Calculated properties

Compound  Symmetry  Case  Functional  DOS within ~0.2 eV of E_F [states/eV per atom]
NiAl12  No. 204  (0 0 1) facet, 3.7 Å film  PBEsol  0.406